Simulation summary

[a collision-limit estimate on CCSD(T)//PBE0-D3(BJ) with Lindemann falloff] gas-phase reaction Pt(CH3)3Cp → Pt(CH3)3 + Cp (remark: not checked against measurements): log10(k_max / s⁻¹) at 300 °C in 100 Pa N2, with k_max an upper bound on the rate constant = -8.8
[a collision-limit estimate on PBE0-D3(BJ) with Lindemann falloff] gas-phase reaction Al(N(CH3)2)2F → Al(N(CH3)2)2 + F (remark: not checked against measurements): log10(k_max / s⁻¹) at 300 °C in 100 Pa N2, with k_max an upper bound on the rate constant = -40.9
[a collision-limit estimate on PBE0-D3(BJ) with Lindemann falloff] gas-phase reaction Al(N(CH3)2)2(dmap) → Al(N(CH3)2)2 + dmap, dmap: 1-dimethylamino-2-propoxide (remark: not checked against measurements): log10(k_max / s⁻¹) at 300 °C in 100 Pa N2, with k_max an upper bound on the rate constant = -27.0
[a collision-limit estimate on CCSD(T)//PBE0-D3(BJ) with Lindemann falloff] gas-phase reaction CHCCHCO → CHCCH + CO (remark: not checked against measurements; the products need a change of spin): log10(k_max / s⁻¹) at 300 °C in 100 Pa N2, with k_max an upper bound on the rate constant = -4.3
[a collision-limit estimate on CCSD(T)//PBE0-D3(BJ) with Lindemann falloff] gas-phase reaction PtI2 → PtI + I (remark: not checked against measurements; a large T1 diagnostic; the program warned about an electronic state; spin-orbit coupling is treated only roughly): log10(k_max / s⁻¹) at 300 °C in 100 Pa N2, with k_max an upper bound on the rate constant = -9.3
[a collision-limit estimate on CCSD(T)//PBE0-D3(BJ) with Lindemann falloff] the gas-phase reaction CH3C(CH3)O → CH3C(CH2)O + H (remark: not checked against measurements): log10(k_max / s⁻¹) at 300 °C in 100 Pa N2, with k_max an upper bound on the rate constant = -19.8
[a collision-limit estimate on r2SCAN-D4//PBE0-D3(BJ) with Lindemann falloff] gas-phase reaction ZrCl4 → ZrCl3 + Cl (remark: not checked against measurements): log10(k_max / s⁻¹) at 300 °C in 100 Pa N2, with k_max an upper bound on the rate constant = -26.8
[a collision-limit estimate on PBE0-D3(BJ) with Lindemann falloff] gas-phase reaction Ti(CH3)Cl3 → Ti(CH3)Cl2 + Cl (remark: not checked against measurements): log10(k_max / s⁻¹) at 300 °C in 100 Pa N2, with k_max an upper bound on the rate constant = -19.4
[a collision-limit estimate on ωB97M(2)//PBE0-D3(BJ) with Lindemann falloff] gas-phase reaction RuO2 → RuO + O (remark: not checked against measurements; far from the other functionals; spin-orbit coupling is treated only roughly; the products need a change of spin): log10(k_max / s⁻¹) at 300 °C in 100 Pa N2, with k_max an upper bound on the rate constant = -41.7
[a collision-limit estimate on ωB97M(2)//PBE0-D3(BJ) with Lindemann falloff] gas-phase reaction SiF3CH3 → SiF3CH2 + H (remark: not checked against measurements): log10(k_max / s⁻¹) at 300 °C in 100 Pa N2, with k_max an upper bound on the rate constant = -22.0
[a collision-limit estimate on r2SCAN-D4//PBE0-D3(BJ) with Lindemann falloff] gas-phase reaction Mo((CH3)3CN)2Cl2 → Mo((CH3)3CN)Cl2 + (CH3)3CN (remark: not checked against measurements; a species has a lower, rearranged form): log10(k_max / s⁻¹) at 300 °C in 100 Pa N2, with k_max an upper bound on the rate constant = -18.0
[transition-state theory on PBE0-D3(BJ)//ωB97M-V with Lindemann falloff] the gas-phase reaction Co(tmeda)Cl2 → Co(CH3N(CH2)CH2CH2N(CH3)CH3)Cl + HCl, tmeda: tetramethylethylenediamine (remark: the same calculation in ωB97M-V missed its lab check on main-group rates; the saddle lies below the separated products; a ground state's spin is unsure; a bond opens before this saddle, over an unknown barrier): log10(k_max / s⁻¹) at 300 °C in 100 Pa N2, with k_max an upper bound on the rate constant = -7.4